Calculated properties

| compound | symmetry | method | remark | result |
|---|---|---|---|---|
| Mn$_2$Ga$_5$ | P4/mbm | r2SCAN | - | phonon cutoff frequency 267 cm-1; first moment of the normalized phonon density of states 161 cm-1; Debye temperature Θ$_D$ based on the mean phonon frequency ⟨ω⟩ 308 K; width of the widest forbidden frequency range between phonon bands 0 cm-1; zero-point energy 29.9 meV atom⁻¹; c$_v$ at 298 K 0.361 J/g·K |
| M'-holmium orthotantalate | - | r2SCAN | - | phonon cutoff frequency 833 cm-1; highest Γ-point LO phonon wavenumber 833 cm-1; first moment of the normalized phonon density of states 363 cm-1; Debye temperature Θ$_D$ based on the mean phonon frequency ⟨ω⟩ 697 K; width of the widest forbidden frequency range between phonon bands 0 cm-1; zero-point energy 67.6 meV atom⁻¹ |
| bastnaesite cerium(III) carbonate fluoride | - | r2SCAN+U | - | phonon cutoff frequency 1569 cm-1; first moment of the normalized phonon density of states 490 cm-1; Debye temperature Θ$_D$ based on the mean phonon frequency ⟨ω⟩ 940 K; width of the widest forbidden frequency range between phonon bands 304 cm-1; zero-point energy 91.1 meV atom⁻¹; c$_v$ at 298 K 0.464 J/g·K |
| Ba$_4$GaSbO$_8$ | Cmmm | r2SCAN | - | phonon cutoff frequency 680 cm-1; first moment of the normalized phonon density of states 273 cm-1; Debye temperature Θ$_D$ based on the mean phonon frequency ⟨ω⟩ 524 K; width of the widest forbidden frequency range between phonon bands 0 cm-1; zero-point energy 50.8 meV atom⁻¹; c$_v$ at 298 K 0.338 J/g·K |
| wolframite indium orthotantalate | - | r2SCAN | - | phonon cutoff frequency 823 cm-1; first moment of the normalized phonon density of states 366 cm-1; Debye temperature Θ$_D$ based on the mean phonon frequency ⟨ω⟩ 702 K; width of the widest forbidden frequency range between phonon bands 0 cm-1; zero-point energy 68.1 meV atom⁻¹; c$_v$ at 298 K 0.314 J/g·K |
| UVSe$_3$ | Pnma | r2SCAN | may be too low, without LO-TO splitting | phonon cutoff frequency 249 cm-1 |
| tetragonal spinel lithium zinc niobate | P4$_3$22 | r2SCAN | - | phonon cutoff frequency 835 cm-1; highest Γ-point LO phonon wavenumber 835 cm-1; first moment of the normalized phonon density of states 363 cm-1; Debye temperature Θ$_D$ based on the mean phonon frequency ⟨ω⟩ 696 K; width of the widest forbidden frequency range between phonon bands 14 cm-1; zero-point energy 67.5 meV atom⁻¹ |
| TiCrP | P$\bar{6}$2m | r2SCAN | - | phonon cutoff frequency 499 cm-1; first moment of the normalized phonon density of states 288 cm-1; Debye temperature Θ$_D$ based on the mean phonon frequency ⟨ω⟩ 553 K; width of the widest forbidden frequency range between phonon bands 14 cm-1; zero-point energy 53.6 meV atom⁻¹; c$_v$ at 298 K 0.483 J/g·K |
| CaMg$_5$Sb$_4$ | P$\bar{3}$m1 | r2SCAN+rVV10 | - | phonon cutoff frequency 300 cm-1; highest Γ-point LO phonon wavenumber 268 cm-1; first moment of the normalized phonon density of states 157 cm-1; Debye temperature Θ$_D$ based on the mean phonon frequency ⟨ω⟩ 302 K; width of the widest forbidden frequency range between phonon bands 0 cm-1; zero-point energy 29.3 meV atom⁻¹ |
| Ca2HfMoO6 | P21/c | r2SCAN+U | - | phonon cutoff frequency 792 cm-1; first moment of the normalized phonon density of states 331 cm-1; Debye temperature Θ$_D$ based on the mean phonon frequency ⟨ω⟩ 635 K; width of the widest forbidden frequency range between phonon bands 71 cm-1; zero-point energy 61.5 meV atom⁻¹; c$_v$ at 298 K 0.439 J/g·K |
| aluminum orthotantalate | I4$_1$md | r2SCAN | - | phonon cutoff frequency 891 cm-1; first moment of the normalized phonon density of states 420 cm-1; Debye temperature Θ$_D$ based on the mean phonon frequency ⟨ω⟩ 806 K; width of the widest forbidden frequency range between phonon bands 30 cm-1; zero-point energy 78.2 meV atom⁻¹; c$_v$ at 298 K 0.389 J/g·K |
| AlCrO$_3$ | R$\bar{3}$ | r2SCAN+U | - | phonon cutoff frequency 801 cm-1; highest Γ-point LO phonon wavenumber 788 cm-1; first moment of the normalized phonon density of states 463 cm-1; Debye temperature Θ$_D$ based on the mean phonon frequency ⟨ω⟩ 887 K; width of the widest forbidden frequency range between phonon bands 0 cm-1; zero-point energy 86.0 meV atom⁻¹ |